DFT results

When Re₂FeCu (Pmm2) (-3.6% uniaxial strain along [001]) is calculated with DFT-PBE, the N(E) within ~0.2 eV of E_F is 0.804 states/eV per atom, the avg. Fermi velocity v_F is 3.564 10⁵ m/s, the spin polarization near E_F is -4.57 %, the highest spin magnetic moment among all atomic sites is 1.564 μB, the strain energy E_s is 16.89 meV/atom and the uniaxial stress (tension positive) is -10.26 GPa.
When TaC (F-43m) is calculated with DFT-PBE, the N(E) within ~0.2 eV of E_F is 0.355 states/eV per atom and the avg. Fermi velocity v_F is 7.002 10⁵ m/s.
We ran DFT (LDA) on Ag₂CuAl₂ (Immm) (+1% biaxial strain in the (001) plane) and found that its N(E) within ~0.2 eV of E_F is 0.294 states/eV per atom.
When NbSiC₂ (P3m1) (+2% biaxial strain in the (0001) plane, other dimensions held) is calculated with DFT-r2SCAN, the N(E) within ~0.2 eV of E_F is 0.301 states/eV per atom, the strain energy E_s is 13.37 meV/atom and the avg. in-plane stress (+ = tension) is 8.572 GPa.
We ran PBE+U on WTiO₄ (Cmmm) (+2.25% shear strain between [100] and [010]) and found that its N(E) within ~0.2 eV of E_F is 0.653 states/eV per atom, its strain energy E_s is 0.798 meV/atom and its shear stress is 1.013 GPa.
When MoTaCSi (R3m) is calculated with DFT-r2SCAN, the N(E) within ~0.2 eV of E_F is 0.769 states/eV per atom and the avg. Fermi velocity v_F is 3.899 10⁵ m/s.
When SiSn (I-4m2) is calculated with DFT-PBE, the N(E) within ~0.2 eV of E_F is 0.399 states/eV per atom and the avg. Fermi velocity v_F is 12.53 10⁵ m/s.
When a sheet of MoReS4 is calculated with DFT-PBEsol, the N(E) within ~0.2 eV of E_F is 0.506 states/eV per atom.
When Li₂CuO₂ (C2/c) (-1% uniaxial strain along [100]) is calculated with DFT (LDA) (remark: doubtful), the N(E) within ~0.2 eV of E_F is 0.572 states/eV per atom and the uniaxial stress (tension positive) is -1.274 GPa.
When YPb₂Ge₂ (P-3m1) is calculated with WC, the N(E) within ~0.2 eV of E_F is 0.348 states/eV per atom.
When Cd₂SSe (R-3m) is calculated with DFT-PBEsol (remark: doubtful), the N(E) within ~0.2 eV of E_F is 0.123 states/eV per atom.
We ran DFT (LDA) on Cu3GeO4 (Cm) (at 3 GPa) and found that its N(E) within ~0.2 eV of E_F is 0.577 states/eV per atom.
We ran DFT-PBEsol on MoNbCN (P4/mmm) and found that its N(E) within ~0.2 eV of E_F is 0.558 states/eV per atom and its avg. Fermi velocity v_F is 6.101 10⁵ m/s.
When Hg₂STe (R-3m) is calculated with DFT-PBEsol, the N(E) within ~0.2 eV of E_F is 0.527 states/eV per atom and the avg. Fermi velocity v_F is 6.069 10⁵ m/s.
We ran DFT-PBEsol on HfTaNb2N4 (P2/m) (at 5 GPa) and found that its N(E) within ~0.2 eV of E_F is 0.375 states/eV per atom.
We ran DFT-PBEsol on IrCu (P4/mmm) and found that its N(E) within ~0.2 eV of E_F is 1.486 states/eV per atom, its avg. Fermi velocity v_F is 3.513 10⁵ m/s, its Voigt–Reuss–Hill shear modulus is 82.15 GPa, its Young's modulus (Voigt–Reuss–Hill average) is 223.0 GPa, its elastic constant C11 is 405.9 GPa and its elastic constant C12 is 207.3 GPa.